Calculated properties

When the reaction [C6H6N]* + HfCp2Cl2 → Cl* + [C6H6N]Hf(C5H5)2Cl (HfCp2Cl2 = dichlorobis(cyclopentadienyl)hafnium) at a full inhibitor layer of aniline (bound by aniline → C6H6N* + ½ H2; 5.4 per nm²), less one molecule per cell, on bare Cu(111) (1.48 nm² cell) is calculated with r2SCAN+rVV10 (remark: not checked against measurements; a surface atom is drawn up, over an unknown barrier; an inhibitor lifts off the surface, over an unknown barrier; an unconfirmed saddle), the apparent activation energy relative to the separated reactants is 1.75 eV and the E$_{TS}$ − E$_{IS}$, with the adsorbed state as initial state (IS) is 2.40 eV.
When an O atom (bonded to 3 Ga; 3.29 Å from the defect) at an O vacancy (charge 0; the missing O was bonded to 1 In, 2 Ga and 1 Zn; nearest metals Ga at 1.5 Å, Ga at 1.7 Å, Zn at 2.2 Å, In at 2.4 Å and Ga at 3.5 Å) in amorphous-phase InGaZnO$_4$ is calculated with DFT (r2SCAN) (remark: not checked against measurements; a learned potential made the glass; with the core hole its sign may differ), the initial-state ΔBE(O 1s) vs. the O mean in the defect-free film is 0.36 eV and the O 1s binding energy shift without final-state effects, relative to the same atom in the absence of the defect is -0.10 eV.
We ran optB88-vdW//rev-vdW-DF2 on the reaction HCOO* → HCO* + O* on W(110) (remark: the same calculation in rev-vdW-DF2 missed its lab check; the saddle has no imaginary mode on a rigid slab; the saddle is mainly another motion than the bond's breaking) and found that its activation barrier relative to the adsorbed reactant is 0.17 eV.
We ran HSE06 on r2SCAN geometries on an O atom (bonded to 1 Ga and 3 Zn; 3.01 Å from the defect) at interstitial H (charge -1; as H on metal; nearest metals Zn at 1.6 Å, Zn at 1.7 Å, Ga at 2.3 Å, Zn at 2.8 Å and In at 3.1 Å) in amorphous In-Ga-Zn-O (In:Ga:Zn = 1:3:6) (remark: such values missed their lab check; a learned potential made the glass; usually not the lowest form at this charge) and found that its ¹⁷O QCC (C_Q) is 2.51 MHz.
We ran DFT (r2SCAN) on an O atom (bonded to 1 In, 1 Ga and 2 Zn; 2.80 Å from the defect) at an O vacancy holding one H (charge -1; as H on metal; the missing O was bonded to 2 In and 1 Ga; nearest metals In at 1.9 Å, Ga at 2.1 Å, In at 2.3 Å, Zn at 2.7 Å and Zn at 3.2 Å) in amorphous In-Ga-Zn-O (In:Ga:Zn = 2:1:1) (remark: not checked against measurements; a learned potential made the glass; it may ionize in a larger cell; metals trap two of the electrons, and in HSE06 such forms are almost never as stable as charge +1; without the cell's charged background, about 0.2 eV higher per unit of positive charge; with the core hole its sign may differ) and found that its initial-state ΔBE(O 1s) vs. the O mean in the defect-free film is 0.48 eV and its O 1s binding energy shift without final-state effects, relative to the same atom in the absence of the defect is -0.08 eV.
We ran DFT (r2SCAN) on Ca/Zr co-substituted wurtzite GaN with cation-site fractions of 25% Ca and 25% Zr (fully relaxed, one Ga$_{24}$Ca$_{12}$Zr$_{12}$N$_{48}$ SQS, lowest unconstrained polarization switching pathway found for 48 f.u.) (remark: not checked against measurements) and found that its polarisation switching barrier is 40.8 meV per formula unit.
When N4 Si3 (P6$_3$/m, #176) (β-Si$_3$N$_4$-type phase, compressive loading in the [2$\bar{1}$$\bar{1}$0] direction, remaining stresses relaxed to zero) is calculated with DFT (r2SCAN), the Si-N bond length (most elongated or least shortened bond) under a compressive strain of 10% is 1.753 Å, the Si-N bond length (most elongated or least shortened bond) under a compressive strain of 12% is 1.757 Å, the Si-N bond length (most elongated or least shortened bond) under a compressive strain of 14% is 1.762 Å and the Si-N bond length (most elongated or least shortened bond) under a compressive strain of 14.2% is 1.762 Å.
We ran DD-PBE0 on O_i in a-In-Ga-O (In:Ga = 1:2) (local structure when q = 0: peroxide unit, O–Ga/O–In = 1.95/2.36 Å for one O and 1.91/2.17 Å for the other) (remark: a learned potential made the glass; not checked against measurements, and a related check on crystals missed; a single hole may be bound too weakly; one site in one model; includes a lasting rearrangement of the glass) and found that its effective correlation energy U is -0.32 eV.
When interfacial B in the Cu(111)/Si$_3$N$_4$(0001) coincidence interface (beta polymorph of Si$_3$N$_4$) (A = 0.50 nm² per solute, coincidence lattice of 9:1 surface meshes, azimuthal rotation 0°, Si$_3$N$_4$ strained by -0.3% and -0.3%) is calculated with DFT (r2SCAN) (remark: not checked against measurements; an idealized interface, with no sites tried inside the Si3N4), the segregation energy at the most stable site, relative to an interstitial site in bulk Cu (negative = favorable segregation) is -1.01 eV.
When a Zn atom (bonded to 4 O and 1 H; to 4 O without the defect; 1.90 Å from the defect) at interstitial H (charge -1; as H on metal; nearest metals Zn at 1.6 Å, Zn at 1.9 Å, Zn at 2.4 Å, Zn at 2.4 Å and Zn at 2.9 Å) in a-InZnO (In:Zn = 1:5) is calculated with HSE06 on r2SCAN geometries (remark: such values missed their lab check; a learned potential made the glass; usually not the lowest form at this charge), the ⁶⁷Zn C_Q is -24.8 MHz.
When the gas-phase dissociation BMeF2 → BMeF + F is calculated with ωB97M-V//ωB97X-D3(BJ) (remark: not checked against measurements), the BDE(0 K) is 7.44 eV.
We ran DD-RSH-CAM on a substitutional Na impurity at the Al site (NaAl) in Al3 N4 Y1 (Cm, #8) (ordered compound, not a random alloy, Wyckoff site 2a, 4 × N at d$_{avg}$ = 1.95 Å) (remark: this charge state isn't settled) and found that its nearest-neighbor Na-N distance (charge state +4) is 2.24 Å, its distance of the Na atom from the lattice site, charge +4 is 1.66 Å, its nearest-neighbor Na-N distance (charge state 0) is 2.18 Å, its distance of the Na atom from the lattice site, charge 0 is 0.62 Å, its nearest-neighbor Na-N distance (charge state -1) is 2.23 Å and its distance of the Na atom from the lattice site, charge -1 is 0.23 Å.